First-principles data

DFT-r2SCAN gives Mg on Hf's site next to a vacancy of O in HfZrO4 (space group Pc) (on the O site with 2 Hf + 2 Zr neighbours at a mean 2.19 Å, net spin 1 μB at charge -1 and 0 μB at charge -2, in a metastable form at charge -1) (remark: such values missed their lab check) a relaxation energy (charge -1, from the geometry of charge -2) of 0.86 eV, a Huang Rhys factor (charge -1, from the geometry of charge -2) of 23, an effective phonon energy (charge -1, along the -1/-2 configuration coordinate) of 30 meV, a relaxation energy (charge -2, from the geometry of charge -1) of 0.79 eV, a Huang Rhys factor (charge -2, from the geometry of charge -1) of 21 and an effective phonon energy (charge -2, along the -1/-2 configuration coordinate) of 29 meV.

HISS predicts that the Cl-As pair (Cl_{C}–As_{Si}) in 4H-SiC (on the hexagonal C and hexagonal Si sites, magnetic moment 0 μB in the +2 charge state and 1 μB in the +1 state, metastable configuration at charge +2) (remark: depends on the cell's size; such values missed their lab check) has a relaxation energy (charge +2, from the geometry of charge +1) of 0.77 eV, a Huang Rhys factor (charge +2, from the geometry of charge +1) of 14, an effective phonon energy (charge +2, along the +2/+1 configuration coordinate) of 54 meV, a relaxation energy (charge +1, from the geometry of charge +2) of 0.42 eV, a Huang Rhys factor (charge +1, from the geometry of charge +2) of 7.6 and an effective phonon energy (charge +1, along the +2/+1 configuration coordinate) of 49 meV.